Task: estimate the rev-vdW-DF2 result for the bond-breaking step that turns adsorbed AlH(CH2CHCH2) into adsorbed Al(CH2CHCH2) plus hydrogen adatom on Al/Ni-terminated NiAl(110) (remark: this method missed its lab check).
Answer: forward activation barrier from the adsorbed reactant 0.10 eV

Task: estimate the r2SCAN+rVV10 result for the reaction SiHCl(g) → SiHCl* (addition to dangling bonds; the Si atom bridges the two sites) at two bonded surface atoms (bare Si and bare Si) on otherwise hydrogen-terminated Si(110) surface (1.25 nm² cell).
Answer: difference in zero-point energy between the product and the separated reactants (product minus reactants) 0.12 eV

Q: What does TASK give for V_O + S near the interface of a-Al2O3 on a-InGa3Zn2O8 (0.3 Å into the amorphous InGa3Zn2O8 from interface 1) (remark: one site in one model; one charge is only metastable; the glass itself may hold the carrier; includes a wider rearrangement of the stack; an unsure charge correction; the same calculation in HSE06 missed its lab check)?
A: The defect level (+3/+2) above EV of a-InGa3Zn2O8 is -0.12 eV.

Q: What does r²SCAN give for F at the coincidence interface of W(110) with N-terminated TiN(111) (one solute atom per 0.99 nm², matched at 14:13 surface cells, rotated by 0.8°, TiN strained by 0.8% and -2.2%) (remark: not checked against measurements; an idealized interface, with no sites tried inside the TiN)?
A: The ΔE_seg^s, bulk W substitutional site → TiN fracture surface (negative if segregation is favored) is -6.15 eV.

Task: estimate the r²SCAN result for S substituting for Mo at the coincidence interface of tetragonal MoSi2(110) with Si-terminated 3C-SiC(111) (substituting for Mo 0.6 Å from the interface plane, one solute atom per 0.71 nm², matched at 4:9 surface cells, rotated by 0.1°, SiC strained by -2% and -2.3%) (remark: not checked against measurements; an idealized interface, with no sites tried inside the SiC; the solute relaxes over 1 Å off that site).
Answer: energy change on moving the solute from a substitutional site in bulk MoSi2 to the segregation site -3.17 eV

Task: estimate the rev-vdW-DF2//PBE0-D3(BJ) result for the gas-phase reaction CH3C(NH)NH2 → NH2CNH + CH3 (remark: not checked against measurements).
Answer: heat of reaction, ΔH, at 298 K 361.9 kJ mol⁻¹

Q: What does ωB97M-V//ωB97X-D3(BJ) give for dissociative electron attachment to gas-phase AsOCl3 yielding Cl⁻ and AsOCl2 (remark: not checked against measurements)?
A: The thermochemical onset at 0 K is -0.77 eV.

Task: estimate the r2SCAN ΔSCF result for N on As's site in zinc-blende GaAs (F-43m) (charge 0, atom: Ga with 1 N at 2.07 Å and 3 As at 2.50 to 2.51 Å, 2.1 Å from the defect) (remark: such values missed their lab check, which had only other elements; one k-point can split like atoms by about 0.3 eV).
Answer: Ga 2p core-electron binding energy shift (ΔCEBE) relative to the pristine lattice 0.29 eV, Ga 2p BE shift due to initial-state effects, relative to the perfect lattice 0.16 eV and final-state relaxation contribution to the Ga 2p BE shift from the perfect-lattice value 0.13 eV